According to HSE06 on r2SCAN geometries, an In atom (bonded to 5 O and 1 H; to 6 O without the defect; 2.03 Å from the defect) at an O vacancy holding one H (charge +1; as H on metal; the missing O was bonded to 2 In and 1 Ga; nearest metals In at 2.1 Å, In at 2.3 Å, Ga at 2.7 Å, Zn at 3.0 Å and Ga at 3.2 Å) in amorphous indium gallium zinc oxide with an atomic ratio of In:Ga:Zn = 2:1:3 (remark: such values missed their lab check, which had only other elements; a learned potential made the glass; includes a lasting rearrangement of the glass; the sign means little, as η is near 1) has a quadrupole coupling C_Q of ¹¹⁵In of -211 MHz. At the r2SCAN with semicore states level, an In atom (bonded to 5 O at 2.04 to 2.23 Å) in amorphous InGaO_x (In/Ga = 2/1) (pristine, quenched model 8) (remark: such values missed their lab check, which had only other elements; a learned potential made the glass) shows a quadrupole coupling C_Q of ¹¹⁵In of 324 MHz. According to HSE06 on r2SCAN geometries, an In atom (bonded to 5 O; to 6 O without the defect; 3.92 Å from the defect) at an O vacancy holding one H (charge +1; as H on metal; the missing O was bonded to 3 In and 1 Zn; nearest metals In at 1.9 Å, In at 2.3 Å, In at 2.3 Å, Zn at 2.7 Å and In at 3.3 Å) in amorphous In-Zn oxide (In:Zn = 2:1) (remark: such values missed their lab check, which had only other elements; a learned potential made the glass) has a quadrupole coupling C_Q of ¹¹⁵In of -298 MHz. At the LAK on r2SCAN geometries level, an In atom (bonded to 6 O; 3.18 Å from the defect) at an O vacancy holding two H (charge +2; as one H on metal and a hydroxyl; the missing O was bonded to 3 In and 1 Ga; nearest metals Ga at 2.0 Å, In at 2.1 Å, In at 2.2 Å, In at 2.4 Å and In at 3.6 Å) in amorphous In-Ga oxide (In:Ga = 3:1) (remark: such values missed their lab check, which had only other elements; a learned potential made the glass) shows a quadrupole coupling C_Q of ¹¹⁵In of 152 MHz. According to HSE06 on r2SCAN geometries, an In atom (bonded to 5 O; 3.09 Å from the defect) at interstitial H (charge -1; as H on metal; nearest metals Zn at 1.6 Å, Zn at 1.7 Å, In at 3.1 Å, In at 3.4 Å and Zn at 3.4 Å) in amorphous indium gallium zinc oxide with an atomic ratio of In:Ga:Zn = 5:1:6 (remark: such values missed their lab check, which had only other elements; a learned potential made the glass; usually not the lowest form at this charge; includes a lasting rearrangement of the glass) has a quadrupole coupling C_Q of ¹¹⁵In of 423 MHz. At the HSE06 on r2SCAN geometries level, an In atom (bonded to 5 O; 2.88 Å from the defect) at interstitial H (charge -1; as H on metal; nearest metals In at 1.9 Å, In at 2.7 Å, In at 2.9 Å, In at 3.1 Å and In at 3.2 Å) in In2O3 with an amorphous structure (remark: such values missed their lab check, which had only other elements; a learned potential made the glass; usually not the lowest form at this charge) shows a quadrupole coupling C_Q of ¹¹⁵In of -217 MHz. At the LAK on r2SCAN geometries level, an In atom (bonded to 5 O at 2.07 to 2.17 Å) in amorphous indium gallium zinc oxide with an atomic ratio of In:Ga:Zn = 2:3:1 (pristine, quenched model 6) (remark: such values missed their lab check, which had only other elements; a learned potential made the glass) shows a quadrupole coupling C_Q of ¹¹⁵In of 278 MHz. According to r2SCAN with semicore states, an In atom (bonded to 6 O at 2.09 to 2.30 Å) in amorphous In-Ga-Zn oxide (In:Ga:Zn = 4:1:1) (defect-free, quenched sample 5) (remark: such values missed their lab check, which had only other elements; a learned potential made the glass; the sign means little, as η is near 1) has a quadrupole coupling C_Q of ¹¹⁵In of 182 MHz. At the r²SCAN level, an In atom (with a share of the trapped electrons; neighbours O at 2.16, 2.18, 2.22, 2.33 and 2.50 Å; nearest metal In at 2.90 Å; 1.94 Å from the defect) at an O vacancy (charge 0; the missing O was bonded to 3 In; nearest metals In at 1.9 Å, In at 1.9 Å, In at 2.5 Å, In at 3.0 Å and Ga at 3.4 Å) in amorphous indium gallium zinc oxide with an atomic ratio of In:Ga:Zn = 3:2:1 (remark: such values missed their lab check, which had only other elements; a learned potential made the glass) shows a quadrupole coupling C_Q of ¹¹⁵In of -207 MHz and a field-gradient asymmetry η of 0.65. At the r2SCAN with semicore states level, an In atom (bonded to 5 O at 2.02 to 2.23 Å) in amorphous InZnO_x (In/Zn = 5/1) (pristine, quenched model 6) (remark: such values missed their lab check, which had only other elements; a learned potential made the glass) shows a quadrupole coupling C_Q of ¹¹⁵In of 174 MHz. According to HSE06 on r2SCAN geometries, an In atom (bonded to 5 O and 1 H; to 5 O without the defect; 2.45 Å from the defect) at interstitial H (charge -1; as H on metal; nearest metals Ga at 1.7 Å, In at 1.9 Å, In at 2.4 Å, Ga at 2.9 Å and Ga at 3.4 Å) in amorphous In-Ga oxide (In:Ga = 1:2) (remark: such values missed their lab check, which had only other elements; a learned potential made the glass; usually not the lowest form at this charge) has a quadrupole coupling C_Q of ¹¹⁵In of -200 MHz. At the r²SCAN level, an In atom (bonded to 6 O; 3.48 Å from the defect) at an O vacancy with one H 3.6 Å away (charge -1; as H on metal; the missing O was bonded to 2 In and 1 Zn; the metals nearest to the vacant site are Zn at 1.4 Å, Ga at 1.5 Å, In at 2.4 Å, Zn at 2.9 Å and Zn at 3.5 Å) in a-InGaZnO4 cooled at a rate of 3 × 10¹² K/s (remark: such values missed their lab check, which had only other elements; a learned potential made the glass; metals trap two of the electrons, and in HSE06 such forms are almost never as stable as charge +1) shows a quadrupole coupling C_Q of ¹¹⁵In of -127 MHz and a field-gradient asymmetry η of 0.52. According to LAK on r2SCAN geometries, an In atom (neighbours O at 2.11, 2.12, 2.18, 2.19 and 2.45 Å; H at 1.85 Å; nearest metal Zn at 3.18 Å; 1.85 Å from the defect) at an O vacancy holding one H (charge -1; as H on metal; the missing O was bonded to 3 In and 1 Zn; nearest metals In at 2.0 Å, Zn at 2.2 Å, In at 2.3 Å, In at 2.3 Å and Ga at 3.0 Å) in amorphous indium gallium zinc oxide with an atomic ratio of In:Ga:Zn = 3:1:1 (remark: such values missed their lab check, which had only other elements; a learned potential made the glass; it may ionize in a larger cell; metals trap two of the electrons, and in HSE06 such forms are almost never as stable as charge +1; includes a lasting rearrangement of the glass) has a quadrupole coupling C_Q of ¹¹⁵In of 215 MHz and a field-gradient asymmetry η of 0.82. At the LAK on r2SCAN geometries level, an In atom (bonded to 6 O at 2.15 to 2.27 Å) in amorphous In-Zn oxide (In:Zn = 1:2) (defect-free, quenched sample 7) (remark: such values missed their lab check, which had only other elements; a learned potential made the glass) shows a quadrupole coupling C_Q of ¹¹⁵In of 87 MHz. According to LAK on r2SCAN geometries, an In atom (bonded to 6 O at 2.14 to 2.39 Å) in amorphous In-Ga-Zn oxide (In:Ga:Zn = 10:1:1) (defect-free, quenched sample 5) (remark: such values missed their lab check, which had only other elements; a learned potential made the glass) has a quadrupole coupling C_Q of ¹¹⁵In of -113 MHz. According to r²SCAN, an In atom (bonded to 5 O; to 6 O without the defect; 1.98 Å from the defect) at an O vacancy (charge 0; the missing O was bonded to 3 In and 1 Ga; nearest metals In at 1.7 Å, In at 2.0 Å, In at 2.4 Å, Ga at 2.4 Å and Ga at 3.4 Å) in amorphous In-Ga oxide (In:Ga = 1:1) (remark: such values missed their lab check, which had only other elements; a learned potential made the glass) has a quadrupole coupling C_Q of ¹¹⁵In of -173 MHz and a field-gradient asymmetry η of 0.63.